Simulation summary

## GeSi7C8 in #156, uniaxial ε_[0001] = +2%, ε_⊥ = 0
DFT (PBEsol) results
computed VBM–CBM gap: 1.76 eV

## Al4PAs3 in #8
GFN1-xTB (tight binding) results
elastic-constant Debye temperature T_D: 352.1 K

## CuSnO2 in P4mm
DFT-LDA results
compression modulus: 47 GPa

## PbHfTa2Se8 in #8
AM05 results
remark: doubtful: the gap is so narrow that the bands may be crossed or inverted
computed VBM–CBM gap: 0.11 eV